DFT results

According to r2SCAN, interstitial S at the asymmetric 70° grain boundary (10 -6 -4 1)/(8 -6 -2 -9) in hcp Ru (site ranked 11 of 76 from the most stable by a learned potential, 0.99 solute atoms per nm²) has a smallest distance between an sulfur atom and any ruthenium atom of 2.26 Å, a Bader charge of the S solute of -0.59 e and a Voronoi polyhedron volume of the S impurity of 12.8 Å³.
At the r2SCAN level, RuAl (CsCl prototype) with Al replaced by S at the Σ5 [001](310) STGB (number of solute atoms per unit GB area = 3.55 nm⁻²) shows a smallest distance between an sulfur atom and any ruthenium atom of 2.31 Å, a smallest distance between an sulfur atom and any aluminum atom of 2.50 Å, a Bader charge of the S solute of -0.87 e and a segregation-induced normal expansion of the grain boundary, relative to the undecorated boundary of 0.03 Å.